Simulation summary

Task: estimate the LDA+U result for Cd2HgTe3 in I-4m2.
Answer: G_Hill 14.74 GPa, Young's modulus (Voigt–Reuss–Hill average) 39.96 GPa, elastic stiffness constant C11 70.61 GPa, elastic stiffness constant C12 28.73 GPa, elastic stiffness constant C13 40.19 GPa and elastic stiffness constant C33 56.73 GPa

Task: estimate the SevenNet-0 (machine-learned potential) result for HfNbN2 in P-6m2.
Answer: G_Hill 95.69 GPa, Young's modulus (Voigt–Reuss–Hill average) 258.8 GPa, elastic stiffness constant C11 368.4 GPa, elastic stiffness constant C12 231.2 GPa, elastic stiffness constant C13 231.3 GPa and elastic stiffness constant C33 540.9 GPa

Task: estimate the SevenNet-0 (machine-learned potential) result for MoMnO4 in Cmmm (remark: doubtful: it relaxed to a cell whose proportions differ from the given one's by over 8%).
Answer: G_Hill 43.53 GPa and Young's modulus (Voigt–Reuss–Hill average) 116.0 GPa

Q: What does PET-MAD-S 1.6 (machine-learned potential) give for CsRbAgInCl6 in F-43m?
A: The G_Hill is 13.02 GPa, the Young's modulus (Voigt–Reuss–Hill average) is 34.12 GPa, the elastic stiffness constant C11 is 51.45 GPa, the elastic stiffness constant C12 is 19.12 GPa and the elastic stiffness constant C44 is 11.27 GPa.

Q: What does PBEsol give for Sr2GaBiO6 in Fm-3m (remark: doubtful)?
A: The G_Hill is 78.61 GPa, the Young's modulus (Voigt–Reuss–Hill average) is 198.9 GPa, the elastic stiffness constant C11 is 249.6 GPa, the elastic stiffness constant C12 is 86.60 GPa, the elastic stiffness constant C44 is 76.74 GPa and the Poisson's ratio (Hill) is 0.265.

Q: What does MACE-MPA-0 (machine-learned potential) give for BaSrGa2As2 in Pm?
A: The G_Hill is 21.38 GPa and the Young's modulus (Voigt–Reuss–Hill average) is 55.11 GPa.

Q: What does PET-OMAD-S (machine-learned potential) give for MgZnO2 in R-3m?
A: The G_Hill is 87.15 GPa, the Young's modulus (Voigt–Reuss–Hill average) is 224.2 GPa, the ΔE (vs. P-4m2 phase) is -14.69 meV per atom, the Poisson's ratio (Hill) is 0.286, the isotropic aggregate V_P is 7.412 km s⁻¹ and the aggregate shear-wave velocity V_S is 4.056 km s⁻¹.

In the lab, AlSb (F-43m) shows a shear modulus of 32.5 GPa (isotropic average) and a Young's modulus of 83 GPa (polycrystal, 298 K).
Q: What does MACE-MPA-0 (machine-learned potential) give for AlSb in Pa-3?
A: The G_Hill is 22.75 GPa, the Young's modulus (Voigt–Reuss–Hill average) is 59.16 GPa, the elastic stiffness constant C11 is 79.76 GPa, the elastic stiffness constant C12 is 34.13 GPa and the elastic stiffness constant C44 is 22.71 GPa.

Q: What does PBEsol give for anti-K2NiF4-type Ca4Bi2O?
A: The G_Hill is 31.57 GPa, the Young's modulus (Voigt–Reuss–Hill average) is 78.00 GPa, the elastic stiffness constant C11 is 100.2 GPa, the elastic stiffness constant C12 is 25.26 GPa and the elastic stiffness constant C13 is 26.33 GPa.

Task: estimate the PBE result for ordered Al0.25In0.75Bi in P-43m (remark: doubtful).
Answer: G_Hill 12.13 GPa, Young's modulus (Voigt–Reuss–Hill average) 32.36 GPa, elastic stiffness constant C11 46.36 GPa, elastic stiffness constant C12 25.41 GPa, elastic stiffness constant C44 13.39 GPa and Poisson's ratio (Hill) 0.334

As measured, HgS (F-43m) has a C11 of 81.3 GPa (cubic), a C12 of 62.2 GPa (β, 300 K) and a C44 of 26.4 GPa (cubic).
Task: estimate the SevenNet-0+D3(BJ) (machine-learned potential) result for β-HgS in F-43m.
Answer: G_Hill 7.29 GPa, Young's modulus (Voigt–Reuss–Hill average) 20.91 GPa, elastic stiffness constant C11 57.17 GPa, elastic stiffness constant C12 50.89 GPa, elastic stiffness constant C44 12.67 GPa and Poisson's ratio (Hill) 0.434

Q: What does PBE give for CuAgCl2 in P4/mmm?
A: The G_Hill is 5.76 GPa, the Young's modulus (Voigt–Reuss–Hill average) is 16.62 GPa, the elastic stiffness constant C11 is 55.98 GPa, the elastic stiffness constant C12 is 42.21 GPa, the elastic stiffness constant C13 is 45.18 GPa and the elastic stiffness constant C33 is 54.39 GPa.